Simulation summary

NaCsSe (P-6m2, #187) by r2SCAN → directional harmonic mean hole mass ⟨1/m_h*⟩⁻¹ 0.820 m_e
BiMg2SrSb (Cmcm, #63) by optB88-vdW (remark: doubtful) → directional harmonic mean hole mass ⟨1/m_h*⟩⁻¹ 0.295 m_e